We ran r²SCAN+D4 on ZrTaS4 in P2/m and found that its shear modulus is 28 GPa and its Young's modulus is 68 GPa.
We ran r2SCAN meta-GGA on cubic perovskite SrSiO3 and found that its shear modulus is 164 GPa and its Young's modulus is 397 GPa.
When SrNi4Sn2 in I4/mcm is calculated with DFT (PBEsol), the shear modulus is 38 GPa and the Young's modulus is 104 GPa.
We ran r2SCAN meta-GGA on CuGa2AsSe2 in I-4m2 and found that its shear modulus is 36 GPa and its Young's modulus is 92 GPa.